{"compound": "GaBr2I", "space_group": "P63/mmc", "system": "-0.5% biaxial strain in the (11-20) plane", "method": "WC", "strain energy [meV per atom]": 0.061, "⟨σ∥⟩ (tension positive) [GPa]": -0.051}
{"compound": "InGa5BAs7", "space_group": "R3m", "system": "+3% uniaxial strain along [0001], other dimensions held", "method": "r2SCAN+rVV10", "strain energy [meV per atom]": 9.839, "uniaxial stress (+ tensile, − compressive) [GPa]": 4.676}
{"compound": "W3MoS5Se3", "space_group": "P3m1", "system": "-0.8% uniaxial strain along [11-20]", "method": "rVV10", "strain energy [meV per atom]": 0.759, "uniaxial stress (+ tensile, − compressive) [GPa]": -1.565}
{"compound": "cadmium cyanamide", "space_group": "R-3m", "system": "+0.5% biaxial strain in the (0001) plane", "method": "PET-MAD-S 1.6 (machine-learned potential)", "strain energy [meV per atom]": 0.259, "⟨σ∥⟩ (tension positive) [GPa]": 0.625}
{"compound": "stannite Cu2ZnSiTe4", "space_group": "I-42m", "system": "+1.2% biaxial strain in the (100) plane", "method": "PET-OMat-S+D3(BJ) (machine-learned potential)", "strain energy [meV per atom]": 1.535, "⟨σ∥⟩ (tension positive) [GPa]": 0.792}
{"compound": "Ba2MgCd3Ge4", "space_group": "C222", "system": "-1% biaxial strain in the (001) plane", "method": "PBEsol", "strain energy [meV per atom]": 1.205, "⟨σ∥⟩ (tension positive) [GPa]": -0.935}
{"compound": "Ba4CaSe5", "space_group": "R-3m", "system": "+2.25% shear strain between [0001] and [1-100]", "method": "PBEsol", "strain energy [meV per atom]": 1.752, "shearing stress (τ) [GPa]": 0.762}
{"compound": "orthorhombic Ag3Sn", "system": "-0.75% uniaxial strain along [010]", "method": "r2SCAN+SOC", "strain energy [meV per atom]": 0.216, "uniaxial stress (+ tensile, − compressive) [GPa]": -0.598}
{"compound": "magnesium boron nitride", "space_group": "P4/mmm", "system": "+1.5% biaxial strain in the (001) plane", "method": "LDA", "strain energy [meV per atom]": 4.402, "⟨σ∥⟩ (tension positive) [GPa]": 4.044}
{"compound": "HfRhNiCu", "space_group": "Pmmm", "system": "+1.6% biaxial strain in the (001) plane", "method": "PET-OMat-S (machine-learned potential)", "strain energy [meV per atom]": 6.367, "⟨σ∥⟩ (tension positive) [GPa]": 4.296}
{"compound": "Si2CN4", "space_group": "Aea2", "system": "+2.4% uniaxial strain along [100]", "method": "GFN1-xTB (tight binding)", "strain energy [meV per atom]": 3.097, "uniaxial stress (+ tensile, − compressive) [GPa]": 2.925}
{"compound": "CsK2Rb2F5", "space_group": "C2/m", "system": "-1% uniaxial strain along [001]", "method": "r2SCAN+D3(BJ)-ATM", "strain energy [meV per atom]": 0.173, "uniaxial stress (+ tensile, − compressive) [GPa]": -0.255}